DFT results

When arsenic-site tin (Sn_As) (site 5 of 5) in trigonal Al3Ga3PAs5 (space group P3m1) (6.67% Sn) is calculated with GGA-PBEsol (remark: doubtful: the moment doesn't fit the electron count, so bands are partly filled on this k-mesh), the net spin moment of the cell is 0.555 μB and the largest spin moment on one atom is 0.161 μB.

When V substituting for Ti in anti-CdI2-type Ti2O (space group P-3m1) (5.56% V) is calculated with GGA-PBE, the lattice constant a is 2.969 Å, the lattice constant c is 4.803 Å, the mean distance from the doped site to its 3 nearest neighbours is 2.146 Å and the change in volume per atom is -0.799 %.

We ran r2SCAN meta-GGA on tetragonal ZnMgCd2Te4 (space group P-42m) (remark: doubtful: it includes the strain energy of another functional's geometry) and found that its energy of mixing from CdZnTe2 and CdMgTe2 in the P-4m2 structure is 3.109 meV/atom.

We ran WC on a (11-20)-oriented surface of AlTi2C MAX phase (7.7 Å film) and found that its theoretical band gap is 0.00 eV. Measurements on bulk AlTi2C (MAX phase, P63/mmc) find a band gap of 0 eV (a metal, no gap).

We ran r2SCAN meta-GGA on Ta2O5 (space group Cm) and found that its mean distance from Ta to its 5 nearest neighbours is 1.976 Å.

We ran GGA-PBE on In2GaAlS6 (space group R3) and found that its theoretical band gap is 0.76 eV.

When neutral interstitial copper (Cu_i) in trigonal W2S3Te (space group P3m1) (24-atom cell) is calculated with PBE+D3(BJ), the largest shift of a host atom is 0.295 Å.

We ran HSE06 hybrid DFT on a (100)-oriented surface of orthorhombic NbScSi2 (space group Pmn21) (3.7 Å film) (remark: doubtful: the step to a band edge, which was taken from another method's bands, may not hold here) and found that its theoretical smallest direct gap is 0.279 eV.

We ran HSE06@PBE on orthorhombic cadmium orthostannate and found that its theoretical band gap is 1.99 eV.

When a thin (111)-oriented layer of copper (Cu) (about 10 Å thick, with Ni for the outermost Cu) is calculated with r2SCAN meta-GGA, the net magnetic moment is 0.28 μB per atom.

We ran PBEsol+D3 on a sheet of Sb2Te3 (space group Pnma) (1 layer) (remark: doubtful) and found that its mean electron effective mass is 0.11 electron masses.

When a (11-20)-oriented surface of trigonal HfSiC2 (space group P3m1) (8.4 Å film) is calculated with GGA-PBEsol, the theoretical smallest direct gap is 1.356 eV.